Computed values

| crystal | symmetry | case | theory | remark | result |
|---|---|---|---|---|---|
| AlAs | - | substitutional Cr on the Al site | DD-RSH-CAM | this method missed its lab check | upper limit of the stable charge-state range 1 e; minimum stable charge state -1 e |
| 2H-MoTe2 | P63/mmc | Bi on Te's site | HSE | not checked against measurements | upper limit of the stable charge-state range 0.00 e; minimum stable charge state -1 e |
| hexagonal La2O3 | P-3m1 | Ge on La's site | DD-RSH-CAM | this method missed its lab check | upper limit of the stable charge-state range 1 e; minimum stable charge state -1 e |
| tetragonal BaTiO3 | P4mm | Na on Ba's site | HSE | the perfect host is probably unstable at 0 K; not checked against measurements | upper limit of the stable charge-state range 1 e; minimum stable charge state -1 e |
| 2H-WS$_2$ | No. 194 | substitutional Re on the W site | HSE | - | upper limit of the stable charge-state range 1 e; minimum stable charge state -1 e |
| cuprite Cu$_2$O | - | H at an interstitial site | HSE | - | upper limit of the stable charge-state range 1 e; minimum stable charge state -1 e |
| B$_4$C | No. 8 | substitutional F on the C site, at the 2a Wyckoff position with 4 B nearest neighbours, average distance 1.56 Å | DD-RSH-CAM | a further charge may be stable | upper limit of the stable charge-state range 1 e; minimum stable charge state -1 e |
| α-SnO | No. 129 | F at an interstitial site | r²SCAN+rVV10 with HSE06 band edges | a lower state may be missing; a charge may not be stable; a further charge may be stable; this method missed its lab check | upper limit of the stable charge-state range 1 e; minimum stable charge state -1 e |
| Al$_7$BN$_8$ | No. 8 | H at an interstitial site, atomically ordered alloy | DD-RSH-CAM | a lower state may be missing; this method missed its lab check | upper limit of the stable charge-state range 1 e; minimum stable charge state -1 e |
| ordered Sc$_{0.125}$Al$_{0.875}$N | No. 8 | substitutional Cr on the Sc site, atomically ordered alloy | r²SCAN with HSE06 band edges | the carriers may be the host's own; a charge may not be stable; this method missed its lab check | upper limit of the stable charge-state range 3 e |
| Si | - | Nb at a substitutional site | DD-RSH-CAM | - | upper limit of the stable charge-state range 1 e; minimum stable charge state -1 e |
| InP | - | substitutional C on the In site | DD-RSH-CAM | this method missed its lab check | upper limit of the stable charge-state range 1 e |